Q: What does LDA give for Pb$_{2}$CGe [P3m1, no. 156]?
A: The electronic DOS in a window of about ±0.4 eV centered on the Fermi energy is 0.225 states/eV per atom.

Task: estimate the r²SCAN result for ordered Ta$_{1.5}$Nb$_{0.5}$MoC$_{3}$ [P3m1, no. 156].
Answer: electronic DOS in a window of about ±0.4 eV centered on the Fermi energy 0.395 states/eV per atom

Task: estimate the r2SCAN+SOC result for La$_{2}$Pt$_{2}$Mg [C2/m, no. 12].
Answer: electronic DOS in a window of about ±0.4 eV centered on the Fermi energy 0.688 states/eV per atom

Q: What does r²SCAN give for HfZrMoN$_{3}$ [P$\bar{6}$m2, no. 187]?
A: The electronic DOS in a window of about ±0.4 eV centered on the Fermi energy is 0.528 states/eV per atom.

Task: estimate the LDA result for Mg$_{2}$CdZn$_{3}$Se$_{6}$ [P3m1, no. 156].
Answer: electronic DOS in a window of about ±0.4 eV centered on the Fermi energy 0.245 states/eV per atom

Task: estimate the vdW-DF result for Nb$_{2}$TiSnS$_{8}$ [P$\bar{1}$, no. 2].
Answer: electronic DOS in a window of about ±0.4 eV centered on the Fermi energy 0.417 states/eV per atom

Q: What does HSE give for Ti2CuHg [P4/mmm] (remark: doubtful: the cells may be in different spin or electronic states, so their differences needn't come from the stated change)?
A: The electronic DOS in a window of about ±0.4 eV centered on the Fermi energy is 0.841 states/eV per atom and the alloy formation enthalpy from the P4/mmm parent compounds TiHg and TiCu is 61.76 meV/atom.

Task: estimate the GGA-PBEsol result for YSn$_{3}$As$_{4}$ [Pm$\bar{3}$m, no. 221] (remark: doubtful).
Answer: electronic DOS in a window of about ±0.4 eV centered on the Fermi energy 0.327 states/eV per atom